First-principles data

According to ωB97X-D3(BJ), the gas-phase oxidative addition CuCp + HCl → CuHCpCl (remark: a species has a lower, rearranged form; the path may end in a higher isomer of the product; a species is a high-lying triplet, not what would really form) has a Hirshfeld charge on the Cu in the product of 0.42 e.